Calculated properties

Al3 Ca3 Sn2 Zn1 (P31m, no. 157), point defect Ge_Sn, 1 in every 12 substituted by HISS => density of states within about 0.4 eV of the Fermi level 0.273 states/eV per atom
TiMo8 (I4/mmm) by LDA => density of states within about 0.4 eV of the Fermi level 0.606 states/eV per atom
AlB2-type MgB2 (P6/mmm, no. 191), point defect Na_Mg, 1 in every 8 substituted by LDA => density of states within about 0.4 eV of the Fermi level 0.235 states/eV per atom
As3 S1 Sc4 (Cmmm, no. 65), substitutional vanadium on the scandium site (next to 4 As and 2 S), 1 in every 16 substituted by r2SCAN => density of states within about 0.4 eV of the Fermi level 0.236 states/eV per atom, spin polarisation near the Fermi level 0.09 %, net spin moment of the cell 2.44 μB, largest spin moment on one atom 2.460 μB
Bi1 Y1 Zr1 (I4/mmm, no. 139), point defect Sn_Bi, 1 in every 10 substituted by r2SCAN => density of states within about 0.4 eV of the Fermi level 0.944 states/eV per atom
Ag1 Au1 Mg2 (Fm-3m, no. 225), point defect Pd_Au, 1 in every 16 substituted by LDA (remark: doubtful) => density of states within about 0.4 eV of the Fermi level 0.271 states/eV per atom
cubic perovskite BaFeO3, point defect Sn_Fe, 1 in every 8 substituted by HSE06 => density of states within about 0.4 eV of the Fermi level 0.118 states/eV per atom, spin polarisation near the Fermi level 59.23 %, net spin moment of the cell 28 μB, largest spin moment on one atom 3.932 μB
As4 Ge1 S3 Y8 (R-3m, no. 166) by PBEsol => density of states within about 0.4 eV of the Fermi level 0.241 states/eV per atom
Fe1 Ir1 Ti2 (P4/mmm, no. 123), point defect V_Fe×, 32-atom supercell by MS0 => density of states within about 0.4 eV of the Fermi level 0.597 states/eV per atom, spin polarisation near the Fermi level 20.69 %, net spin moment of the cell 2.375 μB, largest spin moment on one atom 1.316 μB
La1 Si4 Sr1 (I-4m2, no. 119), point defect Ta_Sr, 1 in every 9 substituted by HSE06 => density of states within about 0.4 eV of the Fermi level 0.284 states/eV per atom
In1 O1 Sc2 Ti1 (P4/mmm, no. 123), substitutional vanadium on the titanium site, 1 in every 6 substituted by HSE06 => density of states within about 0.4 eV of the Fermi level 0.440 states/eV per atom, spin polarisation near the Fermi level 13.55 %, net spin moment of the cell 14.4 μB, largest spin moment on one atom 2.282 μB
ordered SnS1.5Te0.5 (P3m1, no. 156) by LDA => density of states within about 0.4 eV of the Fermi level 0.246 states/eV per atom